DFT results

Task: estimate the DD-PBE0 on HSE06 geometries result for an As_Ga center in GaP (gallium monophosphide) (charge -1, spin 1/2, about C3v symmetry, nucleus: P with 4 Ga at 2.36 to 2.37 Å, 3.68 Å from the atom with the most spin, mean of 3 alike) (remark: a mean over unlike nuclei or directions; the isotropic part lacks core polarization).
Answer: isotropic ³¹P hyperfine coupling a 27.3 MHz and axial ³¹P hyperfine coupling b (A∥ = a + 2b) 1.59 MHz